## Al2MoO6 (space group P42/mnm, no. 136)
PBEsol results
remark: without LO-TO splitting
highest Γ-point phonon frequency: 853 cm⁻¹

## Sr2Ag2PBi (space group P3m1, no. 156)
PBEsol results
remark: without LO-TO splitting
highest Γ-point phonon frequency: 174 cm⁻¹

## HfWO4 (space group I41md, no. 109)
PBEsol results
remark: without LO-TO splitting
highest Γ-point phonon frequency: 725 cm⁻¹

## Ba2InO4 (space group I4/mmm, no. 139)
LDA results
remark: without LO-TO splitting
highest Γ-point phonon frequency: 640 cm⁻¹

## TiPd3Zn2 (space group P4/mmm, no. 123)
PET-OMat-S (machine-learned potential) results
remark: without LO-TO splitting
highest Γ-point phonon frequency: 223 cm⁻¹

## NbCo3 (space group Pmmn, no. 59)
MACE-MPA-0 (machine-learned potential) results
remark: without LO-TO splitting
highest Γ-point phonon frequency: 245 cm⁻¹

## CrAl12 (space group Im-3, no. 204)
PBEsol results
remark: without LO-TO splitting
highest Γ-point phonon frequency: 368 cm⁻¹

## In5N4P (space group R3m, no. 160)
PBEsol results
remark: without LO-TO splitting
highest Γ-point phonon frequency: 553 cm⁻¹

## Ru2Co3Ni2 (space group Cm, no. 8)
MACE-MPA-0 (machine-learned potential) results
remark: without LO-TO splitting
highest Γ-point phonon frequency: 214 cm⁻¹

## Co4Pd (space group R-3m, no. 166)
r2SCAN results
remark: without LO-TO splitting
highest Γ-point phonon frequency: 278 cm⁻¹

## Fe3Ga2 (space group R-3m)
MACE-MPA-0 (machine-learned potential) results
remark: without LO-TO splitting
highest Γ-point phonon frequency: 263 cm⁻¹

## PdGaO2 (space group R-3m, no. 166)
PBEsol results
remark: without LO-TO splitting
highest Γ-point phonon frequency: 708 cm⁻¹

## CdSn4Se5 (space group I4/m, no. 87)
PBEsol results
remark: without LO-TO splitting
highest Γ-point phonon frequency: 137 cm⁻¹

## Hf3NiGe2 (space group Pnma, no. 62)
MACE-MPA-0 (machine-learned potential) results
remark: without LO-TO splitting
highest Γ-point phonon frequency: 265 cm⁻¹

## Y2AgSe (space group Cmcm, no. 63)
PBEsol results
remark: without LO-TO splitting
highest Γ-point phonon frequency: 208 cm⁻¹

## SrPtO3 (space group Cmcm, no. 63)
PBEsol results
remark: without LO-TO splitting
highest Γ-point phonon frequency: 621 cm⁻¹

## WFe2Al (space group P4/mmm)
EAM (force field) results
remark: without LO-TO splitting
highest Γ-point phonon frequency: 276 cm⁻¹

## Sc3SiN (space group P4/mbm)
PBEsol results
remark: without LO-TO splitting
highest Γ-point phonon frequency: 538 cm⁻¹

## RuCoNi (space group I4mm, no. 107)
PBEsol results
remark: without LO-TO splitting
highest Γ-point phonon frequency: 260 cm⁻¹

## InGa3N2As2 (space group Cm)
PBEsol results
remark: without LO-TO splitting
highest Γ-point phonon frequency: 526 cm⁻¹

## Zr4VN4 (space group I4/m)
PET-OMat-S (machine-learned potential) results
remark: without LO-TO splitting
highest Γ-point phonon frequency: 578 cm⁻¹

## Ti2Cu3Al (space group Cmmm, no. 65)
EAM (force field) results
remark: doubtful: it relaxed to a cell whose proportions differ from the given one's by over 8%; without LO-TO splitting
highest Γ-point phonon frequency: 282 cm⁻¹

## Ho2PdZn (space group P4/mmm, no. 123)
SevenNet-l3i5 (machine-learned potential) results
remark: without LO-TO splitting
highest Γ-point phonon frequency: 124 cm⁻¹

## Pd2Ni (space group Immm, no. 71)
PBEsol results
remark: without LO-TO splitting
highest Γ-point phonon frequency: 223 cm⁻¹

## Mg3VRh4 (space group P4/mmm, no. 123)
PET-OMat-S (machine-learned potential) results
remark: without LO-TO splitting
highest Γ-point phonon frequency: 326 cm⁻¹

## CaMgGa2Al (space group I-4m2, no. 119)
PET-OMat-S (machine-learned potential) results
remark: without LO-TO splitting
highest Γ-point phonon frequency: 275 cm⁻¹

## WRhPt (space group I4mm, no. 107)
PET-OMat-S (machine-learned potential) results
remark: without LO-TO splitting
highest Γ-point phonon frequency: 215 cm⁻¹

## Ti3Ru3Ni2Al2 (space group Amm2, no. 38)
PET-OMat-S (machine-learned potential) results
remark: without LO-TO splitting
highest Γ-point phonon frequency: 360 cm⁻¹

## Hf6C5O (space group C2/m, no. 12)
SevenNet-0 (machine-learned potential) results
remark: without LO-TO splitting
highest Γ-point phonon frequency: 628 cm⁻¹

## Mg4RhPd2Au (space group R-3m)
PET-OMat-S (machine-learned potential) results
remark: without LO-TO splitting
highest Γ-point phonon frequency: 286 cm⁻¹

## Sc6SeS5 (space group C2/m, no. 12)
SevenNet-l3i5 (machine-learned potential) results
remark: without LO-TO splitting
highest Γ-point phonon frequency: 354 cm⁻¹

## BaVF6 (space group R-3m, no. 166)
MACE-MPA-0+D3(BJ) (machine-learned potential) results
remark: without LO-TO splitting
highest Γ-point phonon frequency: 592 cm⁻¹